Computed values

[r²SCAN shifted to the HSE06 gap] FeAu2CrS4 in #164: no(589 nm) = 3.67, index of refraction along c at a wavelength of 589 nm = 3.90
[r²SCAN+U+rVV10 shifted to the HSE06 gap] Tl2WI2Cl4 in #12: refractive index at 589 nm normal to the bc plane = 2.37, refractive index nb at 589 nm = 2.47, index of refraction along c at a wavelength of 589 nm = 2.49
[r²SCAN+rVV10 shifted to the HSE06 gap] Rb3Bi2PuTe6 in #12: RI (λ = 589 nm, ⊥ ab plane) = 2.71, refractive index nb at 589 nm = 3.06, index of refraction along a at a wavelength of 589 nm = 3.08
[r²SCAN shifted to the HSE06 gap] Li2BaSbH in Cmcm: index of refraction along a at a wavelength of 589 nm = 3.02, refractive index nb at 589 nm = 3.35, index of refraction along c at a wavelength of 589 nm = 3.52